Formula; Space group; System; Method; Remark; Solution energy relative to the elemental solute [eV]
Ni3Sn4; C2/m; dilute Sb solute; DFT (r2SCAN); "it replaces Sn; with a chemical potential of 0.0 eV for the replaced atom"; -0.04
TaW; Pm-3m; dilute Si solute; DFT (r2SCAN); "it replaces W; with a chemical potential of -0.18 eV for the replaced atom"; -0.68
Rh2Al5; #194; dilute Sn impurity; DFT (r2SCAN); "it replaces Al; with a chemical potential of -0.3 eV for the replaced atom"; 0.90
B20 FeGe; #198; dilute Sn impurity; DFT (r2SCAN); "it replaces Ge; with a chemical potential of 0.0 eV for the replaced atom"; 0.81